Calculated properties

Compound, Functional, Remark, Migration barrier of the interstitial N [eV]
nitrogen diffusion in bulk face-centered cubic rhodium, DFT (r2SCAN), this method missed its lab check, 1.24
N diffusion in bulk hcp Ru, RPBE, the same calculation in r2SCAN missed its lab check, 0.88